Simulation summary

Q: What does MACE-MPA-0 (machine-learned potential) give for SnGeS₂ (space group Cm, #8)?
A: The volume is 23 Å³/atom.